HSE predicts that the Ga vacancy-H complex in the near-interface region of Al₂O₃ on (0001) GaN (3.4 Å into the GaN from its (0001) gallium-face interface with Al₂O₃ (interface 1)) (remark: one site in one model; one charge is only metastable; the defect moves or rebonds away from this site; includes a wider rearrangement of the stack; an unsure charge correction; this method missed its lab check) has a trap energy ET − EV for the +5/+4 transition, with respect to the GaN valence band of -0.29 eV.
HSE predicts that a Ga vacancy near the interface of Al2SiO5 on GaN(0001) (1.5 Å into the GaN from interface 2, the N face, (000-1), of GaN against Al2SiO5, at a site bonded to 4 N) (remark: one site in one model; this method missed its lab check) has a trap energy ET − EV for the -1/-2 transition, with respect to the GaN valence band of 2.04 eV, a depth of the (-1/-2) level below the GaN conduction band minimum of 1.17 eV, a (-1/-2) charge transition level above the VBM of amorphous Al₂SiO₅ of 2.99 eV and a (-1/-2) charge transition level below the CBM of amorphous Al₂SiO₅ of 2.73 eV.
HISS predicts that V_Ga near the interface of SiO₂ with the (1-100) face of GaN (GaN side of interface 1, depth 6.3 Å, 4 N first neighbours) (remark: one site in one model; the same calculation in HSE06 missed its lab check) has a trap energy ET − EV for the 0/-1 transition, with respect to the GaN valence band of 1.72 eV, a trap energy ET − EV for the -1/-2 transition, with respect to the GaN valence band of 2.31 eV and a trap energy ET − EV for the -2/-3 transition, with respect to the GaN valence band of 2.84 eV.